* OsBeSi (space group Fdd2), ion: H, by: interstitial, charge: 1, directions: 1: a learned potential (on structures that it relaxed and DFT didn't) migration barrier for interstitial H⁺ along the easiest path, by a learned potential 0.38 eV